Task: estimate the HSE06+D3(BJ) result for NbMo$_{3}$Se$_{6}$Te$_{2}$ (P3m1) ((0001) in-plane biaxial strain of +1.6%) (remark: doubtful: the average over energy may be far from the value at the Fermi level itself, and can even change the other way).
Answer: DOS near E$_{F}$ (about ±0.4 eV) 0.190 states/eV per atom